DFT results

sillimanite (Al$_{2}$SiO$_{5}$) [Pnma, orthorhombic], $\mathrm{Ge_{Si}}$ center, 1-in-4 replacement by r²SCAN → length of lattice vector a 7.704 Å, unit cell dimension b 5.802 Å, unit cell dimension c 7.531 Å, ⟨d$_{NN}$⟩ (dopant site, 4-fold coordination) 1.737 Å, relative variation of the volume per atom 1.477 %
NbO$_{2}$ [I4$_{1}$/a, tetragonal], $\mathrm{Ta_{Nb}}$ center, 1-in-8 replacement by GGA-PBEsol → length of lattice vector a 9.602 Å, unit cell dimension c 5.993 Å, ⟨d$_{NN}$⟩ (dopant site, 6-fold coordination) 2.023 Å, relative variation of the volume per atom 0.083 %
δ′-Ti$_{2}$N, $\mathrm{C_{N}}$ center, 25% C substitution by GGA-PBEsol → length of lattice vector a 4.132 Å, unit cell dimension c 8.793 Å, ⟨d$_{NN}$⟩ (dopant site, 6-fold coordination) 2.072 Å, relative variation of the volume per atom 1.409 %
In$_{2}$Al$_{5}$P$_{7}$ [Cm, monoclinic], $\mathrm{Si_{Al}}$ center (site 5 of 5), 1-in-15 replacement by GGA-PBE → length of lattice vector a 6.884 Å, unit cell dimension b 3.982 Å, unit cell dimension c 22.84 Å, ⟨d$_{NN}$⟩ (dopant site, 4-fold coordination) 2.344 Å, relative variation of the volume per atom -0.455 %
tetragonal WSi$_{2}$ [I4/mmm, tetragonal], $\mathrm{Cr_{W}}$ center, 1-in-9 replacement by GGA-PBEsol → length of lattice vector a 3.191 Å, unit cell dimension c 7.787 Å, ⟨d$_{NN}$⟩ (dopant site, 10-fold coordination) 2.567 Å, relative variation of the volume per atom -1.214 %
Fe$_{5}$Co$_{4}$Ni [Cmmm, orthorhombic], $\mathrm{Mn_{Fe}}$ center (next to 4 Co and 4 Ni), 20% Mn substitution by GGA-PBEsol → length of lattice vector a 3.958 Å, unit cell dimension b 19.88 Å, unit cell dimension c 2.819 Å, ⟨d$_{NN}$⟩ (dopant site, 8-fold coordination) 2.446 Å, relative variation of the volume per atom 1.100 %
Ge$_{5}$Si [P3m1, trigonal], $\mathrm{Ga_{Ge}}$ center (site 7 of 10), 2.5% Ga substitution by r²SCAN → length of lattice vector a 3.963 Å, unit cell dimension c 19.65 Å, ⟨d$_{NN}$⟩ (dopant site, 4-fold coordination) 2.421 Å, relative variation of the volume per atom -0.066 %
RhCuAl$_{2}$ [P4/mmm, tetragonal], $\mathrm{Zn_{Al}}$ center, 1-in-16 replacement by GGA-PBEsol → length of lattice vector a 2.966 Å, unit cell dimension c 5.926 Å, ⟨d$_{NN}$⟩ (dopant site, 8-fold coordination) 2.592 Å, relative variation of the volume per atom -0.128 %
Na2BiSbO6 [R3] by GGA-PBE → length of lattice vector a 5.534 Å, unit cell dimension c 16.25 Å
TaWSSe$_{3}$ [P3m1, trigonal], $\mathrm{Nb_{W}}$ center, 11.1% Nb substitution by PBE+D3(BJ) → length of lattice vector a 3.329 Å, unit cell dimension c 12.51 Å, ⟨d$_{NN}$⟩ (dopant site, 6-fold coordination) 2.532 Å, relative variation of the volume per atom 0.291 %
Ga$_{3}$Sn [Cm, monoclinic], $\mathrm{Zn_{Ga}}$ center (site 1 of 3), 1-in-24 replacement by GGA-PBEsol → length of lattice vector a 7.618 Å, unit cell dimension b 5.058 Å, unit cell dimension c 4.489 Å, ⟨d$_{NN}$⟩ (dopant site, 7-fold coordination) 2.729 Å, relative variation of the volume per atom -0.437 %
TaMo$_{3}$N$_{4}$ [C2/m, monoclinic] by GGA-PBEsol → length of lattice vector a 12.37 Å, unit cell dimension b 2.863 Å, unit cell dimension c 4.916 Å, calculated density 10.90 g/cm³, average nearest-neighbour interatomic distance 2.164 Å, lattice angle β of the conventional cell 113.4 deg
HfPtS$_{2}$Se$_{2}$ [Imm2, orthorhombic] by GGA-PBE → length of lattice vector a 7.400 Å, unit cell dimension b 7.534 Å, unit cell dimension c 9.944 Å, calculated density 7.136 g/cm³, average nearest-neighbour interatomic distance 2.484 Å, separation of the closest pair of atoms 2.449 Å
ordered Sn$_{0.5}$Ge$_{0.5}$S$_{2}$ [I4$_{1}$/a, tetragonal] by PBE+D3(BJ) → length of lattice vector a 5.130 Å, unit cell dimension c 21.71 Å
ordered Zr$_{0.5}$Ti$_{0.5}$N [R$\bar{3}$m, rhombohedral], $\mathrm{Hf_{Zr}}$ center, 1-in-7 replacement by GGA-PBEsol → length of lattice vector a 3.107 Å, unit cell dimension c 15.13 Å, ⟨d$_{NN}$⟩ (dopant site, 6-fold coordination) 2.213 Å, relative variation of the volume per atom -0.240 %
TiPtSi$_{2}$, (010)-oriented film, thickness t ≈ 13 Å (ordered-cell indices) by GGA-PBE → length of lattice vector a 3.071 Å, unit cell dimension b 5.982 Å, average nearest-neighbour interatomic distance 2.491 Å, distance between the outermost atomic planes 11.80 Å